Simulation summary

| crystal | symmetry | system | theory | remark | result |
|---|---|---|---|---|---|
| cubic diamond (C) | - | Mn at a substitutional site, 1E20 defects/cc, defect charge -1, free-carrier scattering off | HSE06 (partly with r2SCAN force constants) + T-matrix and Boltzmann transport | the same calculation in r2SCAN missed its lab check on dopants that give free carriers; from a small supercell, whose images affect the defect strongly | κ_L at 200 K 1170 W/m·K; κ_L at 400 K 556 W/m·K; κ_L at 600 K 471 W/m·K |
| TiIrSi | Pnma | r2SCAN structure, axes b < a < c | HSE06 | - | average Fermi velocity 2.79 ×10⁵ m/s |
| gaseous SeH(NEtMe)⁻ | - | doublet, in loosely held pieces, anion of: (ethylmethylamido)hydridoselenium | ωB97X-D3(BJ) | - | zero-point energy E_ZP 3.079 eV |
| InGaZnO4 (amorphous, 6.9 surface OH per nm²) | - | surface O atom (bonded to Ga, and to Mo of the adsorbate; 0.5 Å below the adsorbate-free surface's top heavy atom; one of 2 alike) beside the adsorbed product of the step O-H* + O-MoO2Cl* → (O)2MoO2* + HCl (earlier: MoO2Cl2 binds at O-H and loses Cl as HCl), coverage 0.86 per nm² | HSE06 ΔSCF on r2SCAN+rVV10 geometries | its lab check passed, but had no case like this; one small patch, and a learned potential made the glass; the surface is metastable, as it has a lower form; the product may have lower forms | O 1s XPS binding energy referred to the vacuum level of the surface before adsorption and calibrated to a single measured peak 535.85 eV; ΔE_B(O 1s) relative to the substrate line 1.32 eV |
| NbHg3F6 | P-31m, trigonal | r2SCAN structure | HSE06 + Boltzmann transport with a constant mean free path | the same calculation in r2SCAN missed its lab check; without dispersion, so weakly bound layers or chains may lie too far apart; the mean Hall coefficient's sign depends on the scattering that is assumed; may not be converged; so anisotropic that a polycrystal's value can lie far from the mean; numerically unsure, as it hardly conducts in one direction | initial slope dρ_H/dB of the ordinary Hall resistivity for B ∥ a at 295 K (negative if electron-like) -1.73 ×10⁻¹⁰ m³/C; weak-field ordinary Hall constant at 295 K for a c-axis field (positive if hole-like) -2.14 ×10⁻¹⁰ m³/C; direction-averaged ordinary low-field Hall coefficient R_H at 295 K (negative for electrons) -1.87 ×10⁻¹⁰ m³/C |
| gas-phase dissociation La(OMe)⁻ → La + OCH3⁻ | - | - | ωB97M-V//ωB97X-D3(BJ) | not checked against measurements; an atom's spin-orbit lowering may be too small | 0 K dissociation energy 3.77 eV |
| chromium-doped wurtzite AlN (33.3% of cation sites) | - | stress-free, one quasi-random Al32Cr16N48 cell, lowest unconstrained path found for polarization reversal in 48 formula units | r2SCAN+rVV10 | not checked against measurements; a structure has almost no gap, so the k-mesh may be too coarse; the saddle is unconfirmed; an electronic state is unsure | energy barrier for polarization reversal 81.1 meV per formula unit |
| ordered Hf0.5Zr0.5O2 | Pc, monoclinic | V_O–V_O complex, polar orthorhombic phase, Hf and Zr in alternate (001) planes, charge -1, spin 1/2, on the O site with 2 Hf and 2 Zr at a mean 2.19 Å and the O site with 2 Hf and 2 Zr at a mean 2.19 Å, about C1 symmetry, nucleus: Hf with 6 O at 2.04 to 2.23 Å, 3.86 Å from the atom with the most spin | HSE06 | this charge is never the stable one | Voronoi atomic spin population ρ 0.099 electrons; s contribution to the site's PAW-sphere spin magnetisation 0.002 electrons; p-orbital spin population in the atom's PAW sphere 0.003 electrons; atomic d spin population ρ_d (PAW sphere) 0.050 electrons |
| H2O adsorbed on AlN(0001), with OH on three in four of the top Al atoms and H2O on the rest | - | coverage 1.00 per nm², intact | r2SCAN+rVV10 | not checked against measurements; the slab has an unscreened polarization field; the surface is metastable, as it has a lower form | adsorption energy, defined as E(adsorbate/surface) − E(surface) − E(free adsorbate) -0.83 eV |
| the reaction acac* → CH3C(O)CHC(CH2)O* + H* on Ni/Si-terminated NiSi(111) | - | acac: acetylacetonate | RPBE//rev-vdW-DF2 | not checked against measurements | reaction energy at infinite separation of the adsorbed species -0.14 eV |
| adsorbate-free Mo(110) surface | - | ordered monolayer of the amine C6H7N (R-NH2 → RNH2*, R = phenyl), 4.09 molecules per nm², 2 per cell | BEEF-vdW on rev-vdW-DF2 geometries | this kind of calculation missed its lab check; such changes were mostly too negative | Φ_coated − Φ_uncoated -1.73 eV |
| dissociation of gaseous Zr(NH2)4 into Zr(NH2)3 and NH2 | - | - | B2GP-PLYP-D3(BJ)//ωB97X-D3(BJ) | not checked against measurements | BDE at 0 K 4.26 eV |
| thermal ALD of Al3Sc on Al/Sc-terminated Al3Sc(111) from ScCp2Cl, then AlH3(N(CH3)3) | - | doses: 10 Pa for 2 s then 100 Pa for 10 s, with 5 s purges | a mean-field microkinetic model on rev-vdW-DF2 (worse than guessing on published processes) | this model missed its lab check; the model has no sink for the precursor's carbon, so any that stays limits growth; some by-products' volatility is assumed; saturation is unsure, as dense layers rebuild the surface; the cycles deposit an excess of the co-reactant's metal, off the film's composition, with solid AlN favoured | net growth per cycle (GPC) of Al at 300 °C 1.2e+07 atoms/nm²; net growth per cycle (GPC) of Sc at 300 °C 0.19 atoms/nm² |
| dissociation of adsorbed Ru(cyclo[CH2CHCHCHCHCH]) into Ru* and cyclo[CH2CHCHCHCHCH]* on Ru(0001) | - | - | r2SCAN+rVV10//rev-vdW-DF2 | this method puts whole depositions too far uphill | reaction energy at infinite separation of the adsorbed species -0.51 eV |
| clean Si(001)-2×1 | - | band of the bend of GeH bonded to three Si (2 modes per cell) at the reacting site after the step SiH2Cl2(g) → SiHCl2* + H* (at neighbouring atoms of two dimers in one row (bare Ge and bare Ge)), 2.4 nm² cell | PBEsol | not checked against measurements; the product may have lower forms; rough, from few k-points | IR intensity per cell summed over both in-plane directions 410 km/mol |
| gas-phase dipolar dissociation e⁻ + CuS → Cu⁺ + S⁻ + e⁻ | - | - | CCSD(T)//ωB97X-D3(BJ) | not checked against measurements | reaction threshold energy from thermochemistry at 0 K 8.59 eV |